Task: estimate the HSE06 hybrid DFT result for orthorhombic Li2Ba2BiSb (No. 74).
Answer: a-axis lattice constant 7.051 Å, cell length b 7.050 Å, lattice constant c 15.30 Å, density 5.409 g/cm³, avg. NN distance r_NN 3.117 Å and smallest first-neighbour distance of bismuth 2.992 Å

Q: What does DFT (PBEsol) give for a sheet of Sb2SeS2 (biaxial strain ε_∥ = +3%)?
A: The electron effective mass is 0.22 m0.

Q: What does BEEF-vdW give for L12 ZrIr3 (at 2 GPa)?
A: The elastic tensor component C44 is 201.1 GPa, the polycrystalline Poisson's ratio ν (Hill average) is 0.259, the longitudinal sound velocity v_l (polycrystalline) is 5.178 km/s, the transverse wave speed c_T in a polycrystalline solid is 2.954 km/s and the Debye temperature from elastic constants is 389.9 K.

Task: estimate the r2SCAN+D3(BJ) result for triclinic C4H8N2O2Se (No. 2) (+1% (010) biaxial strain) (remark: doubtful).
Answer: electron effective mass 3.68 m0

Q: What does PET-OMAD-S (machine-learned potential) give for tetragonal VCuAl (No. 129)?
A: The atomic volume is 13.1 Å3/atom.

Task: estimate the DFT (PBEsol) result for tetragonal AgPtAu6 (No. 139).
Answer: DOS near E_F (about ±0.2 eV) 0.313 states/eV per atom

Q: What does DFT (PBEsol) give for orthorhombic Ag2Al (No. 59)?
A: The computed VBM–CBM gap is 0.00 eV.

Q: What does DFT (PBEsol) give for Mg2LaTaO6 (R-3) (remark: doubtful: two programs disagree under PBEsol)?
A: The electron effective mass is 1.12 m0.